First-principles data

Q: What does DFT-r2SCAN give for Tb3InSe6 in No. 58?
A: The G-modulus is 35 GPa and the Young's modulus of elasticity is 90 GPa.